{"compound": "Mg12RuIn6", "space_group": "#148", "method": "DFT (r2SCAN)", "optical dielectric constant (real part, 633 nm)": -20, "ε_2 at 633 nm": 30}
{"compound": "C14H12N2O", "space_group": "#2", "method": "r2SCAN+rVV10", "E_above_hull [meV/atom]": 208, "E_coh [eV per atom]": 5.17, "density [g/cm^3]": 1.42}
{"compound": "GeAsTe3", "space_group": "P21/m", "method": "r2SCAN+rVV10", "optical dielectric constant (real part, 633 nm)": 14, "ε_2 at 633 nm": 30}
{"compound": "Na2PO3F", "space_group": "P212121", "method": "r2SCAN shifted to the HSE06 gap", "absorption threshold for vertical transitions at α = 1 μm⁻¹ [eV]": 7.47, "calculated absorption onset energy minus bandgap [eV]": 0.90, "absorption threshold for vertical transitions at α = 10 μm⁻¹ [eV]": 8.57, "α_dir(589 nm) [per μm]": 0.00, "ideal PCE at 0.5 μm absorber thickness (direct transitions only) [%]": 0.0}